Within DFT (PBEsol), Ir (Fm-3m) (pure shear stress on the (001) plane in the [100] direction) is found to have a true shear stress τ at γ = 1.4% of 3.96 GPa, a true shear stress τ at γ = 3.5% of 9.76 GPa, a true shear stress τ at γ = 7% of 18.6 GPa and a true shear stress τ at γ = 10.5% of 25.4 GPa.

Within RPBE, RuAl (Pm-3m) (pure shear stress on the (110) plane in the [1-11] direction) is found to have a true shear stress τ at γ = 1.4% of 1.24 GPa, a true shear stress τ at γ = 3.5% of 3.11 GPa, a true shear stress τ at γ = 7% of 6.18 GPa, a true shear stress τ at γ = 10.5% of 9.13 GPa, a true shear stress τ at γ = 14% of 11.8 GPa and a true shear stress τ at γ = 17.5% of 13.9 GPa.

CoSi2 (Fm-3m) (fluorite structure, (001)[100] shear, other stress components relaxed) was studied in DFT (PBEsol) (remark: past the first instability in r2SCAN), where its true shear stress τ at γ = 21% equals 9.63 GPa, its true shear stress τ at γ = 24.5% equals 10.7 GPa, its true shear stress τ at γ = 27.1% equals 11.8 GPa, its true shear stress τ at γ = 28% equals 11.7 GPa, its true shear stress τ at γ = 28.9% equals 11.3 GPa and its true shear stress τ at γ = 29.8% equals 10.8 GPa.

Within DFT (PBEsol), an ordered alloy formed by replacing 1 out of every 8 N atoms with As in AlN (P63mc) (hexagonal wurtzite, P3m1-symmetric Al8N7As cell with no net charge, shear deformation in the (10-10)[-12-10] system, otherwise stress-free) is found to have a true shear stress τ at γ = 1.4% of 1.31 GPa, a true shear stress τ at γ = 3.5% of 3.22 GPa, a true shear stress τ at γ = 7% of 6.18 GPa, a true shear stress τ at γ = 10.5% of 8.64 GPa, a true shear stress τ at γ = 14% of 10.3 GPa and a true shear stress τ at γ = 17.5% of 10.7 GPa.

Within DFT (PBEsol), Mo (Im-3m) (pure shear stress on the (110) plane in the [001] direction) is found to have a true shear stress τ at γ = 1.4% of 1.52 GPa, a true shear stress τ at γ = 3.5% of 3.77 GPa, a true shear stress τ at γ = 7% of 7.34 GPa, a true shear stress τ at γ = 10.5% of 10.8 GPa, a true shear stress τ at γ = 14% of 14.1 GPa and a true shear stress τ at γ = 17.5% of 16.9 GPa.

ZrB2 (P6/mmm) (AlB2-type structure, in shear on (11-22) along [11-2-3], other stresses relaxed) was studied in DFT (PBEsol) (remark: past the first instability in r2SCAN), where its true shear stress τ at γ = 38.5% equals 45.2 GPa.

Within DFT (PBEsol), an ordered alloy formed by replacing 1 out of every 8 Ga atoms with Al in GaN (P63mc) (hexagonal wurtzite, P3m1-symmetric Ga7AlN8 cell with no net charge, shear deformation in the (10-10)[-12-10] system, otherwise stress-free) is found to have a true shear stress τ at γ = 21% of 17.8 GPa, a true shear stress τ at γ = 24.5% of 18.9 GPa, a true shear stress τ at γ = 26.7% of 19.0 GPa, a true shear stress τ at γ = 28% of 19.0 GPa and a true shear stress τ at γ = 28.9% of 18.9 GPa.

Within DFT (PBEsol), SrTiO3 (Pm-3m) (cubic perovskite phase, pure shear stress on the (001) plane in the [100] direction) (remark: in r2SCAN the structure is unstable, or nearly so, even before it's strained) is found to have a true shear stress τ at γ = 21% of 24.5 GPa, a true shear stress τ at γ = 24.5% of 27.8 GPa, a true shear stress τ at γ = 28% of 30.1 GPa, a true shear stress τ at γ = 31.5% of 30.9 GPa and a true shear stress τ at γ = 35% of 30.2 GPa.